Simulation summary

YRhGe2 (Immm) was studied in r²SCAN, where its E_f equals -0.9 eV atom⁻¹. Within r²SCAN, LiGe2As3 (Imm2) is found to have a net magnetization of 0.0 μ_B/atom. In₂Se₂S (I4₁md, no. 109) was studied in r²SCAN, where its E_f equals -0.7 eV atom⁻¹. YAlSi (P6̄m2, no. 187) was studied in PBEsol, where its electron-phonon resistivity at 300 K equals 24 μΩ-cm. CsTlI₃ (Cm, no. 8) was studied in r2SCAN+rVV10, where its energy width ΔE of the transparent range above the lowest plasmon resonance equals 1.50 eV, its bandwidth of hyperbolic dispersion equals 2.22 eV, its chroma √(a*² + b*²) equals 38, its L* value equals 65, its CIELAB a* equals -7 and its b* component in CIE L*a*b* color space equals 37. NbFeSb (F-43m) was studied in r²SCAN, where its volume per atom equals 17 A^3/atom. AuI (Cmme, no. 67) was studied in r²SCAN, where its effective electron mass m_n* in the direction of lowest mass equals 0.37 m₀, its effective electron mass m_n* in the direction of largest mass equals 1.13 m₀, its conduction-band density of states effective mass equals 1.51 m₀, its energy separation to the next conduction band at the CBM equals 0.06 eV, its smallest splitting between the lowest and next conduction bands near the conduction band minimum equals 0.00 eV and its lowest hole effective mass in any crystal direction equals 0.25 m₀. Within Boltzmann equation in r2SCAN, ZrRuTe (F-43m) (temperature: 300) is found to have an avg. lattice thermal conductivity (LTC) at 300 K with the r2SCAN meta-GGA of 18.4 W m⁻¹ K⁻¹. Within r²SCAN, NiGeS (P2₁/c, no. 14) is found to have a volume per atom of 15 A^3/atom. sulvanite Cu₃NbTe₄ was studied in r²SCAN, where its r2SCAN high-frequency relative permittivity equals 9.43. anatase-type ZrO₂ (I4₁/amd, no. 141) was studied in r²SCAN, where its crystal density equals 4.75 g/cm^3 and its E_coh equals 7.48 eV atom⁻¹. In the lab, ZrO2 (phase not stated) shows a density of 6.1 g/cm³ (ceramic, hot isostatically pressed) and a cohesive energy of 7.6 eV per atom. BaO (P4/nmm, no. 129) was studied in HSE06, where its net magnetization equals 0.0 μ_B/atom. Within HSE06, Zn2InGe2As5 (C2221) is found to have a theoretical lowest direct bandgap of 0.92 eV. HfTaC₂ (P4/nmm, no. 129) was studied in r2SCAN+rVV10, where its E_f equals -0.9 eV atom⁻¹. Within r2SCAN+rVV10, La₃CuCl₃ (Pm3̄m, no. 221) is found to have an E_f of -1.7 eV atom⁻¹. Within r2SCAN+rVV10, RbCuSe (Cmcm, no. 63) is found to have a net magnetization of 0.0 μ_B/atom. Rh₃InPb₂ (P6₃/mmc, no. 194) was studied in r2SCAN+rVV10, where its spin polarization P of the electric current (P < 0 for minority spin) equals 0.0 %, its root-mean-square Fermi speed ⟨v_F²⟩^(1/2) equals 5.05 10⁵ m/s, its min. plasma freq. over all directions equals 1.99 eV, its ρλ figure of merit equals 18.1 10⁻¹⁶ Ω m², its resistivity–mean free path product along the most favorable axis equals 7.6 10⁻¹⁶ Ω m² and its ρλ along the worst axis equals 57.7 10⁻¹⁶ Ω m². Within r2SCAN+rVV10, CsGe4(SeH)3Se7 (R3) is found to have a theoretical band gap E_g of 2.1 eV. Within PBEsol, from the optical spectrum, CaCu₂Zn₃ (P6/mmm, no. 191) (wavelength: 555, thickness: 10) is found to have a ħω_p (Drude) of 6.74 eV. Within r2SCAN, from the optical spectrum, Li₂Lu₅H₂Te₆ (P3̄m1, no. 164) (wavelength: 633, thickness: 10) is found to have a ħω_p (Drude) of 3.02 eV. LiNb3P4 (R3m) was studied in r²SCAN, where its highest zone-centre vibrational wavenumber excluding the longitudinal-optical (LO) shift equals 386 1/cm, its lowest optic-mode frequency ω_opt,min equals 84 1/cm and its RMS phonon frequency equals 249 1/cm. Within r²SCAN, Li₂SrZrF₈ (I4̄, no. 82) is found to have a relative coherence contribution to the lattice thermal conductivity at 300 K (BTE, r2SCAN) of 17 %, a ratio of largest to smallest principal lattice thermal conductivity at 300 K from the phonon Boltzmann equation at the r²SCAN level of 1.05, a lattice thermal conductivity along the least conductive direction at 300 K (BTE, r2SCAN) of 2.50 W m⁻¹ K⁻¹, a r2SCAN BTE mode-averaged phonon linewidth normalized by frequency at 300 K of 3.1 %, a largest principal value of the r2SCAN BTE lattice thermal conductivity tensor at 300 K of 2.63 W m⁻¹ K⁻¹ and a κ-weighted median phonon MFP (r2SCAN, BTE, 300 K) of 25.5 nm. Within r2SCAN with spin-orbit coupling, LiAgTe (F4̄3m, no. 216) is found to have a spin splitting at the bottom of the conduction band with the r2SCAN meta-GGA of 0.000 meV, a valence-band-edge spin splitting calculated with r²SCAN of 3 meV, an energy separation between the valence-band maximum and the split-off band in r2SCAN of 0.589 eV, a r²SCAN linear spin-splitting constant α_CBM of 0.00 eV Å and a valence-band-edge valley splitting calculated with r²SCAN of 0.000 meV. Within r²SCAN, LuNiSi₂P (Cmmm, no. 65) is found to have an E_f of -0.7 eV atom⁻¹. Na₂BaPb (Pmmn, no. 59) was studied in r2SCAN+rVV10, where its volume per atom equals 36 A^3/atom. K₂Lu₃Zn₆Ge₄ (P3̄m1, no. 164) was studied in PBEsol, where its intermediate plasma frequency ω_p normalized to the smallest ω_p equals 10.5. Within r2SCAN+rVV10, Na₂SnSe₃ (Cmc2₁, no. 36) is found to have a volume per atom of 30 A^3/atom. Within r2SCAN+rVV10, ZnBr₃Cl (P2₁/m, no. 11) is found to have an E_f of -0.7 eV atom⁻¹. Within PBE, Hf₃CdC (Pm3̄m, no. 221) is found to have an E_f of -0.4 eV atom⁻¹. Within r²SCAN, Rh2P (Fm-3m) is found to have a minimum over directions of the r2SCAN phonon-limited resistivity ρ at 300 K of 3.93 μΩ-cm, a r2SCAN electrical resistivity anisotropy ratio (max/min) of 1, an electrical resistivity due to phonon scattering at 77 K, calculated with Ziman's formula and the r2SCAN functional of 0.51 μΩ-cm, a r2SCAN phonon-limited TCR at 300 K of 0.38 % per K, a τ_Drude (300 K, r2SCAN) of 26.5 fs and a Drude plasma frequency calculated with r2SCAN of 6.85 eV. Within HSE06, K₂HgO₂ (I4/mmm, no. 139) is found to have a static dielectric constant κ of 6. Pb₃Zn₄S₄ (P3m1, no. 156) (wavelength: 555, thickness: 200) was studied in PBEsol, for the best-conducting or the mean polarisation (remark: above a zero of ε1 at 2.74 eV that is too damped to count), where its lowest plasmon energy ħω_p (highest-conductivity or averaged polarization) equals 15.11 eV.